| formula | case | method | remark | result |
|---|---|---|---|---|
| hydroxylated α-Al2O3(1-102), with 4.1 terminal OH and 4.1 bridging OH per nm², after replacing 8.2 OH per nm² by Cl | 1.22 nm² cell | r2SCAN+rVV10 | a rebuilt layer, which a real surface needn't reach; the starting surface has a lower form | average Bader charge before modification on lifted surface Al bonded to 2 added Cl 2.58 e; average Bader charge after modification on lifted surface Al bonded to 2 added Cl 2.53 e |
| initially bare GaN(10-10), after adsorbing 6.1 Cl per nm² | 0.99 nm² cell | r2SCAN+rVV10 | a rebuilt layer, which a real surface needn't reach | average Bader charge before modification on lifted surface Ga bonded to 2 added Cl 1.55 e; average Bader charge after modification on lifted surface Ga bonded to 2 added Cl 1.65 e |
| initially clean Ag(111) after adsorption of 6.9 N atoms per nm² | surface area of 0.86 nm² per cell | r2SCAN+rVV10 | a rebuilt layer, which a real surface needn't reach | initial mean Bader charge of surface Ag later bonded to 1 added N 0.02 e; post-modification mean Bader charge of surface Ag bound to 1 added N 0.17 e; initial mean bond distance to back-bonded Ag neighbours, intact bonds, for surface Ag that takes up 1 added N 2.880 Å; final mean length of surviving Ag–Ag back bonds at surface Ag coordinated by 1 added N 2.914 Å |
| initially bare W(110), after adsorbing 1.2 N per nm² | 0.85 nm² cell | r2SCAN+rVV10 | - | initial mean Bader charge of surface W later bonded to 1 added N -0.07 e; post-modification mean Bader charge of surface W bound to 1 added N 0.37 e; initial mean bond distance to back-bonded W neighbours, intact bonds, for surface W that takes up 1 added N 2.717 Å; final mean length of surviving W–W back bonds at surface W coordinated by 1 added N 2.747 Å |
| 4H-SiC(11-20) dosed from the pristine state to 7.5 adsorbed HCl per nm² | surface area of 1.07 nm² per cell | r2SCAN+rVV10 | - | initial mean Bader charge of surface C later bonded to 1 added H -2.76 e; post-modification mean Bader charge of surface C bound to 1 added H -2.27 e; ⟨d(C–Si)⟩ of the intact back bonds before modification for surface C bonded to 1 of the added H atoms 1.793 Å; average length of the unbroken C–Si back bonds after surface modification, for surface C atoms with 1 added H attached 1.848 Å |
| initially clean Ir(100) after adsorption of 20.4 F atoms per nm² | surface area of 1.18 nm² per cell | r2SCAN+rVV10 | a rebuilt layer, which a real surface needn't reach | initial mean Bader charge of surface Ir later bonded to 2 added F -0.06 e; post-modification mean Bader charge of surface Ir bound to 2 added F 0.56 e; initial mean bond distance to back-bonded Ir neighbours, intact bonds, for surface Ir that takes up 2 added F 2.670 Å; final mean length of surviving Ir–Ir back bonds at surface Ir coordinated by 2 added F 2.688 Å |